* BaOsBiO₆ (P312, no. 149), neutral F in an interstitial position, relative to the pure elements, supercell of 27 atoms: hybrid DFT (HSE06) (remark: doubtful: it includes the strain energy of another functional's geometry) defect formation enthalpy ΔHf -2.50 eV
* Y4Ir4Ga (C2/m), neutral Ga-on-Ir antisite (9-fold site), 27-atom cell, from the pure elements: hybrid DFT (HSE06) (remark: doubtful: it includes the strain energy of another functional's geometry) defect formation enthalpy ΔHf 0.35 eV
* Sr₅AgO₆ (C2/m, no. 12), neutral O vacancy defect (site 1 of 2), relative to the pure elements, supercell of 36 atoms: DFT (r2SCAN) defect formation enthalpy ΔHf 2.18 eV
* CaLaPt4Sn2 (P-6m2), neutral La vacancy, 32-atom cell, from the pure elements: DFT (PBEsol) defect formation enthalpy ΔHf 4.48 eV
* Ba₂Ag₃In₆ (P31m, no. 157), neutral In vacancy defect (4-fold site), relative to the pure elements, supercell of 33 atoms: DFT (PBEsol) defect formation enthalpy ΔHf 1.23 eV
* RbAg₃Se₂ (C2/m, no. 12), neutral antisite Ag on the Rb sublattice, relative to the pure elements, supercell of 36 atoms: DFT (PBEsol) defect formation enthalpy ΔHf 2.93 eV
* Ti₄AlAsN₂ (P6̄m2, no. 187), neutral N vacancy defect, relative to the pure elements, supercell of 32 atoms: DFT (r2SCAN) defect formation enthalpy ΔHf 4.71 eV
* Cd₄HgZnS₆ (P3m1, no. 156), neutral antisite Hg on the S sublattice (site 5 of 6), relative to the pure elements, supercell of 36 atoms: DFT (r2SCAN) defect formation enthalpy ΔHf 4.13 eV
* CoCN2 (P63/mmc), neutral Co vacancy, 32-atom cell, from the pure elements: r²SCAN+rVV10 (remark: doubtful: it includes the strain energy of another functional's geometry) defect formation enthalpy ΔHf -0.65 eV
* GeBrAt (P3m1, no. 156), neutral antisite At on the Br sublattice, relative to the pure elements, supercell of 27 atoms: rVV10 defect formation enthalpy ΔHf 0.84 eV
* Ti₃MoNi₂ (P4/mmm, no. 123), neutral Ti vacancy defect (next to 8 Ni and 6 Ti), relative to the pure elements, supercell of 24 atoms: hybrid DFT (HSE06) (remark: doubtful: it includes the strain energy of another functional's geometry) defect formation enthalpy ΔHf 2.16 eV
* ScRhNi₄ (F4̄3m, no. 216), neutral Sc vacancy defect, relative to the pure elements, supercell of 24 atoms: DFT (PBEsol) defect formation enthalpy ΔHf 5.28 eV